Computed values

## Sc₂Se₂Te, nanosheet, +2.4% in-plane biaxial strain
PBEsol results
theoretical minimum vertical band gap: 1.431 eV

## MgO, +1% [111] uniaxial strain
GW (G₀W₀@LDA) results
theoretical minimum vertical band gap: 7.390 eV
observed: unstrained MgO (Fm-3m): band gap 7.8 eV (direct)

## Bi₂SeTe₂ (R3m, #160)
r2SCAN+D3(BJ) results
theoretical minimum vertical band gap: 0.590 eV
observed: Bi2SeTe2 (R-3m): band gap 0.29 eV (maximum of Bi2Te3-Bi2Se3 solid solutions, near this composition)

## HfSe2, sheet
PBEsol results
theoretical minimum vertical band gap: 1.439 eV

## GeS₂ (Ibam, #72), biaxially strained by +1.2% in the (001) plane
HSE06+D3(BJ) results
theoretical minimum vertical band gap: 3.248 eV

## ZrSiO₄ (P2₁, #4), at the lattice parameters of GeSiO₄
HSEsol results
theoretical minimum vertical band gap: 6.656 eV

## LuYCl₆ (C2, #5)
PBE0 results
theoretical minimum vertical band gap: 6.909 eV

## 3R-MoS2 (R3m), at 4 GPa
GW (G₀W₀@PBE) results
theoretical minimum vertical band gap: 2.234 eV

## Li6SiWO8 (Pm)
HSE06@PBE results
theoretical minimum vertical band gap: 5.308 eV

## GaInSSe (R3m, #160), -3% [112̄0] uniaxial strain
PBE+D3(BJ) results
theoretical minimum vertical band gap: 0.979 eV

## PbCl2-type BaCl₂, biaxially strained by +1.5% in the (100) plane
HSE06@PBE results
theoretical minimum vertical band gap: 6.415 eV

## PtZrSn₂S₄Se₄, nanosheet, uniaxially strained in-plane by +3%, normal to a shortest lattice vector
PBE0@PBE results
theoretical minimum vertical band gap: 1.667 eV